Simulation summary

Compound	Space group	Case	Functional	²⁷Al C$_Q$ [MHz]	Voronoi atomic spin population ρ [electrons]
wurtzite AlN	#186	S$_{N}$-Li$_{Al}$ complex, charge +1, spin 1, about Cs symmetry, nucleus: Al with 4 N at 1.87 to 1.89 Å, 1.89 Å from the atom with the most spin, mean of 4 alike	r²SCAN on HSE06 geometries	-3.39	-0.004